Computed values

We ran r2SCAN on ZrTiO4 (Cmm2) and found that its net magnetization is 0.00 Bohr magnetons per atom.

We ran r2SCAN on NbMnCo2 (Fm-3m) and found that its net magnetization is 1.51 Bohr magnetons per atom.

When LiMgPO4 (I-4) is calculated with r2SCAN, the formation enthalpy is -2.72 eV/atom.

When lead bismuth chloride (Pb2BiCl) (P63/mmc) is calculated with r2SCAN+rVV10, the average volume per atom is 32.3 A^3/atom.